Task: estimate the DFT (LDA) result for Se substituting for P (site 5 of 5) in TaWMo3P5 (P3m1) (6.67% Se).
Answer: D(E) averaged from about 0.4 eV below to about 0.4 eV above E_F 0.420 states/eV per atom